SSe4TeZr3 (P3m1, no. 156), S-site As (As_S), 1-in-4 replacement by vdW-DF2 (remark: doubtful: the average over energy may be far from the value at the Fermi level itself, and can even change the other way) => density of states within about 0.4 eV of the Fermi level 0.170 states/eV per atom
hafnium zirconium carbide Hf2Zr5C7 (R-3m, no. 166), neutral Zr monovacancy (V_Zr) (site 1 of 3), 42-atom supercell, elemental reference states by PBEsol => defect formation energy 9.75 eV
LiLa2SbO6 (P21/c), neutral Li vacancy, 40-atom cell by PBEsol => net spin moment of the cell 0.996 μB, largest spin moment on one atom 0.073 μB
C4HgN4S4Zn (P1, no. 1), neutral C-on-N antisite defect (C_N), 28-atom simulation cell by GW (G₀W₀@r²SCAN) (remark: doubtful) => calculated widest gap near the Fermi level 2.334 eV